First-principles data

Task: estimate the DFT-r2SCAN result for neutral antisite silicon on the germanium sublattice (site 5 of 6) in Ge6Si5C (space group Pm, no. 6) (72-atom cell).
Answer: density of states N(E) averaged over approximately EF ± 0.4 eV 0.053 states/eV per atom

Q: What does DFT-HSE06 give for GaFe3Si2 (space group P6/mmm, no. 191)?
A: The density of states N(E) averaged over approximately EF ± 0.4 eV is 0.247 states/eV per atom, the spin polarization near EF is -27.52 % and the largest local spin magnetic moment μ_spin is 2.430 μ_B.

Task: estimate the WC result for Cr3Si-type Mo3Si.
Answer: density of states N(E) averaged over approximately EF ± 0.4 eV 0.487 states/eV per atom

Q: What does DFT-PBEsol give for NiAs-type AlAs?
A: The density of states N(E) averaged over approximately EF ± 0.4 eV is 0.231 states/eV per atom.

Q: What does DFT (LDA) give for a neutral Cu vacancy in Zr2CuS4 (space group I41/amd) (28-atom cell)?
A: The density of states N(E) averaged over approximately EF ± 0.4 eV is 0.359 states/eV per atom.

Task: estimate the DFT (LDA) result for Ag5Pt5Sr2 (space group Pmmm, no. 47).
Answer: density of states N(E) averaged over approximately EF ± 0.4 eV 0.402 states/eV per atom

Task: estimate the rVV10 result for tin substituting for aluminum in AlCu3Te4 (space group P-43m, no. 215) (1 in 4).
Answer: density of states N(E) averaged over approximately EF ± 0.4 eV 0.494 states/eV per atom

Task: estimate the DFT (LDA) result for Cu7Rh (space group Fm-3m, no. 225).
Answer: density of states N(E) averaged over approximately EF ± 0.4 eV 0.506 states/eV per atom

Q: What does DFT-PBEsol give for a neutral germanium vacancy defect (site 2 of 3) in PdRh3Sr2Ge4 (space group P-4m2, no. 115) (30-atom cell)?
A: The density of states N(E) averaged over approximately EF ± 0.4 eV is 0.618 states/eV per atom.

Task: estimate the rVV10 result for manganese substituting for copper in Cu2LaSb2S2O4 (space group Fmmm, no. 69) (1 in 6).
Answer: density of states N(E) averaged over approximately EF ± 0.4 eV 0.277 states/eV per atom, spin polarization near EF 43.10 %, net spin magnetic moment per cell 2.984 μ_B and largest local spin magnetic moment μ_spin 3.045 μ_B

Q: What does DFT-PBEsol give for CaMgRu2O6 (space group P312) (remark: not the ground state)?
A: The density of states N(E) averaged over approximately EF ± 0.4 eV is 0.541 states/eV per atom, the spin polarization near EF is -0.96 %, the VRH shear modulus G is 53.66 GPa, the Hill Young's modulus EH is 140.7 GPa, the largest normal-mode wavenumber at the simulation cell's Brillouin-zone center is 672.0 cm⁻¹ and the largest local spin magnetic moment μ_spin is 0.469 μ_B.

Task: estimate the DFT-PBEsol result for Fe substituting for Mn in Zr2VMnGe2 (space group P-4m2) (1 in 4) (remark: doubtful).
Answer: density of states N(E) averaged over approximately EF ± 0.4 eV 0.692 states/eV per atom, spin polarization near EF 6.63 %, net spin magnetic moment per cell 4.545 μ_B and largest local spin magnetic moment μ_spin 1.940 μ_B

Task: estimate the DFT-PBEsol result for MgYCu2 (space group Fm-3m).
Answer: density of states N(E) averaged over approximately EF ± 0.4 eV 0.647 states/eV per atom

Task: estimate the DFT-PBEsol result for the neutral copper interstitial in ordered Ge2.5Si4.5C (space group Pmm2, no. 25) (32-atom cell).
Answer: density of states N(E) averaged over approximately EF ± 0.4 eV 0.128 states/eV per atom

Task: estimate the TASK result for Co2RuGeSi2 (space group P4mm, no. 99).
Answer: density of states N(E) averaged over approximately EF ± 0.4 eV 0.378 states/eV per atom, spin polarization near EF -37.66 % and largest local spin magnetic moment μ_spin 0.998 μ_B

Task: estimate the DFT-PBEsol result for palladium substituting for platinum (site 1 of 3) in Pt4Zr3 (space group R-3, no. 148) (1 in 16).
Answer: density of states N(E) averaged over approximately EF ± 0.4 eV 0.650 states/eV per atom

Q: What does r2SCAN+SOC give for Ti3Zr2HfN6 (space group P2/m, no. 10)?
A: The density of states N(E) averaged over approximately EF ± 0.4 eV is 0.423 states/eV per atom.

Q: What does WC give for NbRu2Al (space group Fm-3m)?
A: The density of states N(E) averaged over approximately EF ± 0.4 eV is 0.128 states/eV per atom.

Q: What does DFT-HSE06 give for Mo6SrPS7 (space group P1, no. 1) (close pair) (remark: doubtful: the cells may differ in a second way, such as a distortion that only some of them made, so their differences needn't come from the stated change)?
A: The density of states N(E) averaged over approximately EF ± 0.4 eV is 0.187 states/eV per atom.

Q: What does vdW-DF3-opt2 give for LaGe5 (space group Immm, no. 71)?
A: The density of states N(E) averaged over approximately EF ± 0.4 eV is 0.425 states/eV per atom.

Q: What does DFT-r2SCAN give for a neutral carbon vacancy defect (site 5 of 7) in Zr3Hf4C7 (space group R3m, no. 160) (42-atom cell)?
A: The density of states N(E) averaged over approximately EF ± 0.4 eV is 0.140 states/eV per atom.

Task: estimate the SG4 result for PtRh2Y (space group C2/m, no. 12).
Answer: density of states N(E) averaged over approximately EF ± 0.4 eV 0.714 states/eV per atom

Q: What does DFT-HSE06 give for CuPbAsF (space group P4/nmm, no. 129)?
A: The density of states N(E) averaged over approximately EF ± 0.4 eV is 0.260 states/eV per atom.

Task: estimate the DFT-HSE06 result for Rh2CrSe4 (space group P-1, no. 2).
Answer: density of states N(E) averaged over approximately EF ± 0.4 eV 0.162 states/eV per atom and largest local spin magnetic moment μ_spin 3.528 μ_B

Q: What does DFT (LDA) give for a neutral fluorine vacancy defect in HgCs2F6 (space group Fm-3m, no. 225) (36-atom cell)?
A: The density of states N(E) averaged over approximately EF ± 0.4 eV is 0.679 states/eV per atom.

Q: What does vdW-DF2 give for Mn substituting for Ni (8-fold site) in Y2Ni3TiGe4 (space group P-4m2) (1 in 12)?
A: The density of states N(E) averaged over approximately EF ± 0.4 eV is 0.555 states/eV per atom.

Q: What does r2SCAN+rVV10 give for nickel substituting for zinc (4-fold site) in Al4InZn3Sr2 (space group C222, no. 21) (1 in 9)?
A: The density of states N(E) averaged over approximately EF ± 0.4 eV is 0.336 states/eV per atom.

Q: What does HSEsol give for platinum substituting for niobium (site 2 of 2) in IrNb (space group Pmma, no. 51) (1 in 12)?
A: The density of states N(E) averaged over approximately EF ± 0.4 eV is 0.534 states/eV per atom.

Task: estimate the HSEsol result for ordered Hf0.5Ti0.5SeTe (space group P-3m1, no. 164).
Answer: density of states N(E) averaged over approximately EF ± 0.4 eV 0.322 states/eV per atom

Q: What does DFT-HSE06 give for molybdenum substituting for scandium in Sc2SbTe (space group R-3m, no. 166) (1 in 14)?
A: The density of states N(E) averaged over approximately EF ± 0.4 eV is 0.359 states/eV per atom.

Q: What does r2SCAN+SOC give for V2TaSi6 (space group C222, no. 21)?
A: The density of states N(E) averaged over approximately EF ± 0.4 eV is 0.379 states/eV per atom.

Q: What does MS-B86bl give for arsenic substituting for silicon (6-fold site) in Ni12Hf2Si7 (space group P-3, no. 147) (1 in 14) (remark: doubtful: the average over energy may be far from the value at the Fermi level itself, and can even change the other way)?
A: The density of states N(E) averaged over approximately EF ± 0.4 eV is 0.501 states/eV per atom.